DFT results

HfTi2Fe3Rh3Ga3 in Imm2, in the unit cell of HfTi2Fe3Co3Ga3 | DFT (r2SCAN) | density of states within about 0.4 eV of the Fermi energy 0.199 states/eV per atom
Zn5MnPt6 in Immm | r²SCAN+rVV10 (remark: not the ground state) | density of states within about 0.4 eV of the Fermi energy 0.230 states/eV per atom | spin polarization P close to the Fermi level -2.16 % | largest atomic spin magnetic moment 4.144 μ_B